{"formula": "rhombohedral La₆CoRhPt₂", "sg": "R3, no. 146", "xc": "r²SCAN", "N(EF) including spin-orbit coupling [per eV per atom]": 0.81, "E_coh with spin-orbit coupling [eV/atom]": 4.95}
{"formula": "orthorhombic Sr₂CaAu", "sg": "Cmcm, no. 63", "xc": "r²SCAN", "N(EF) including spin-orbit coupling [per eV per atom]": 1.01}